Q: What does PBE+D3(BJ) give for In4Sb4SeSTe10 [P1]?
A: The excess enthalpy over a mechanical mixture of Cm In2Sb2SeTe5 and Cm In2Sb2STe5 is 0.218 meV atom⁻¹.